Calculated properties

At the LDA (VWN) level, monoclinic CuPdNi2 in #10 (remark: doubtful: it includes the strain energy of another functional's geometry) shows an energy of mixing from PdNi and CuNi in the R-3m structure of 2.490 meV/atom.